The point defect Au(Ga) in GaAs (gallium(III) arsenide) (charge +1, spin 3/2, about C3v symmetry, nucleus: Ga with 4 As at 2.45 to 2.47 Å, 4.04 Å from the atom with the most spin, mean of 3 alike) was studied in DD-PBE0 on HSE06 geometries (remark: the ground state is unsure), where its Voronoi spin population of the atom equals 0.020 electrons.
The Nb(Hf)-F(O) associate in baddeleyite-type hafnium dioxide (charge +1, spin 1/2, on the O site with 3 Hf at a mean 2.08 Å, about C1 symmetry, nucleus: Nb with 6 O at 1.99 to 2.21 Å and 1 F at 2.22 Å, part of the defect and with the most spin) was studied in PBEsol on HSE06 geometries, where its Voronoi spin population of the atom equals 0.722 electrons.
Within r2SCAN on HSE06 geometries, Fe on Si's site in 3C-SiC (F-43m) (3C polytype, charge -1, spin 5/2, about Td symmetry, nucleus: Fe with 4 C at 2.00 to 2.01 Å, part of the defect and with the most spin) is found to have a Voronoi spin population of the atom of 3.741 electrons.
The Va(Si)-Bi(Si) associate in Si (elemental silicon) (charge -1, spin 1, about C3v symmetry, nucleus: Si with 4 Si at 2.36 to 2.37 Å, 3.92 Å from the atom with the most spin, mean of 6 alike) was studied in PBEsol on HSE06 geometries, where its Voronoi spin population of the atom equals 0.028 electrons.
The point defect Mo(Zr) in m-zirconium oxide (charge -1, spin 3/2, about C1 symmetry, nucleus: Zr with 7 O at 2.06 to 2.27 Å, 3.18 Å from the atom with the most spin) was studied in DD-PBE0 on HSE06 geometries, where its Voronoi spin population of the atom equals 0.004 electrons.
Within DD-PBE0 on HSE06 geometries, the Sr(Hf)-Sc(Hf) associate in HfZrO4 (hafnium zirconate) (#7) (polar orthorhombic phase, Hf and Zr in alternate (001) planes, charge 0, spin 1/2, about C1 symmetry, nucleus: Sc with 7 O at 2.02 to 2.27 Å, part of the defect, 3.75 Å from the atom with the most spin) (remark: a lower, rearranged state exists) is found to have a Voronoi spin population of the atom of 0.000 electrons.
The point defect Cr(Ga) in GaP (gallium(III) phosphide) (charge 0, spin 3/2, about C3v symmetry, nucleus: Ga with 4 P at 2.35 to 2.36 Å, 3.81 Å from the atom with the most spin, mean of 3 alike) was studied in HSE, where its Voronoi spin population of the atom equals 0.004 electrons, its site-projected net spin of s character (PAW sphere) equals 0.002 electrons, its spin-up minus spin-down p occupation in the atom's PAW sphere equals -0.002 electrons and its integrated d spin density inside the atomic PAW sphere equals 0.001 electrons.
Within PBEsol on HSE06 geometries, the Va(Y)-N(O) associate in C-type yttrium(III) oxide (charge -3, spin 1/2, on the Y site with 6 O at a mean 2.28 Å, about C1 symmetry, nucleus: Y with 1 N at 2.23 Å and 5 O at 2.23 to 2.43 Å, 2.23 Å from the atom with the most spin) is found to have a Voronoi spin population of the atom of 0.001 electrons.
The Y(Ti)-N(O) associate in anatase titania (#141) (charge -1, spin 1/2, about C2v symmetry, nucleus: Y with 5 O at 2.12 to 2.24 Å and 1 N at 2.34 Å, part of the defect, 2.34 Å from the atom with the most spin) was studied in DD-PBE0 on HSE06 geometries (remark: this charge is never the stable one), where its Voronoi spin population of the atom equals 0.008 electrons.
Hf on Ge's site next to interstitial H in alpha-quartz GeO2 (P3121) (charge 0, spin 1/2, about C1 symmetry, nucleus: Hf with 4 O at 1.91 to 2.02 Å, part of the defect, 3.07 Å from the atom with the most spin) was studied in r2SCAN on HSE06 geometries (remark: this charge is never the stable one), where its Voronoi spin population of the atom equals 0.052 electrons.